First-principles data

| Crystal | Symmetry | Case | Method | Remark | Substitution energy [eV] |
|---|---|---|---|---|---|
| hcp Ru | - | zinc on a lattice site ($\mathrm{Zn_{Ru}}$), sublattice concentration 1/36 | r2SCAN | - | 0.48 |
| triclinic ZrSnS$_{3}$Se | P1 | substitutional tungsten on the tin site ($\mathrm{W_{Sn}}$) (5-fold site), sublattice concentration 1/4 | rVV10 | - | -0.37 |
| CuZnBi | - | substitutional tin on the bismuth site ($\mathrm{Sn_{Bi}}$) in a sheet, sublattice concentration 1/8 | PBEsol | - | 0.12 |
| NbPd9Ag2 | P4/mmm | Au substituting for Pd (site 1 of 4), 1 in 18 | optB86b-vdW | doubtful: it includes the strain energy of another functional's geometry | 0.38 |
| orthorhombic Ca$_{3}$SiO | Imma | substitutional indium on the calcium site ($\mathrm{In_{Ca}}$) (11-fold site), sublattice concentration 1/18 | SevenNet-l3i5 (machine-learned potential) | - | 1.50 |
| hexagonal BaPt$_{3}$Cu$_{2}$ | P6/mmm | substitutional lanthanum on the barium site ($\mathrm{La_{Ba}}$), sublattice concentration 1/6 | PET-OMAD-S (machine-learned potential) | - | -1.06 |
| monoclinic In$_{4}$Ga$_{3}$As$_{7}$ | Cm | substitutional lead on the indium site ($\mathrm{Pb_{In}}$) (site 3 of 4), sublattice concentration 1/12 | PBEsol | doubtful | 1.01 |
| tetragonal W$_{2}$Rh$_{9}$Ga | P4/mmm | substitutional silicon on the gallium site ($\mathrm{Si_{Ga}}$), sublattice concentration 1/4 | PBEsol | - | -0.37 |
| Hg3ZnSe2Te2 | Pm | S substituting for Te (next to 4 Hg), 1 in 8 | r2SCAN | - | -0.36 |
| rhombohedral In$_{3}$GaAl$_{3}$P$_{7}$ | R3m | substitutional magnesium on the indium site ($\mathrm{Mg_{In}}$) (site 1 of 3), sublattice concentration 1/9 | optB88-vdW | doubtful: it includes the strain energy of another functional's geometry | -0.23 |
| Cs2Ag2HfSe4 | C222 | Sc substituting for Hf, 1 in 4 | r2SCAN | - | 0.67 |
| MnCo2Sn | Fm-3m | Cu substituting for Co, 1 in 16 | r2SCAN | - | 0.08 |